DFT results

Calculations on orthorhombic MgZr$_{3}$N [Pmmm, #47] (-3.6% uniaxial strain along [100]) with PBEsol (remark: without LO-TO splitting) yield a highest Γ-point phonon frequency of 614 cm⁻¹. Calculations on AlSeF [C2/m] with LDA yield a calculated minimum vertical band gap of 3.143 eV. Calculations on Zr3As4 [I-43d] with PBEsol yield a lowest zone-center optical phonon frequency (negative if imaginary) of 102.6 cm⁻¹. Calculations on MnFeNi10 [C2/m] with HSEsol yield a magnetization M of 1.2 Bohr magnetons per atom. Calculations on Hg2STe [R3m] with Stillinger-Weber (force field) yield a lowest zone-center optical phonon frequency (negative if imaginary) of 28.98 cm⁻¹. Calculations on trigonal TiTa$_{2}$W$_{3}$ [P-3m1, #164] with SCAN+rVV10 yield an average volume per atom of 16 Å³ per atom. With PBEsol+DMFT, we obtain for rhombohedral ZrTi$_{3}$Te$_{8}$ [R-3m, #166] (-1.5% uniaxial strain along [1-100]) a calculated energy band gap of 0.0 eV. Calculations on Rb4RhO4 [C2/m] with r2SCAN+rVV10 yield an average volume per atom of 20 Å³ per atom. Calculations on monoclinic SnZnSe$_{2}$ [Cm, #8] with PBEsol (remark: without LO-TO splitting) yield a highest Γ-point phonon frequency of 224 cm⁻¹. Calculations on rhombohedral Ba$_{2}$Rh$_{2}$Zn [R-3m, #166] (-0.8% biaxial strain in the (0001) plane) with PET-OMat-S (machine-learned potential) yield a lowest zone-center optical phonon frequency (negative if imaginary) of 25.88 cm⁻¹. With PBEsol, we obtain for tetragonal K$_{2}$TlVSe$_{4}$ [I-42m, #121] (+2% uniaxial strain along [001]) a calculated minimum vertical band gap of 1.147 eV. Calculations on Na5AuO2Te [P4/mmm] with PBEsol yield a calculated minimum vertical band gap of 1.740 eV.